Simulation summary

DFT-PBEsol predicts that the bcc-Mo asymmetric 52.2° Σ75 (3 -4 0)/(2 -11 10) grain boundary with N impurities (lowest-energy structure located, 2.69 solutes per nm²) (remark: not checked against measurements) has a mean solute segregation energy relative to the most stable bulk Mo site (negative for binding) of -2.04 eV.